crystal, system, method, remark, reaction energy (from the separated reactants to the product) [eV]
"Mo(110) surface, no adsorbates or surface termination groups", "reaction MoCl5 → MoCl4* + Cl* (dissociative adsorption), 1.12 nm² surface cell", rev-vdW-DF2//r²SCAN+rVV10, not checked against measurements; other bonds change too, -7.17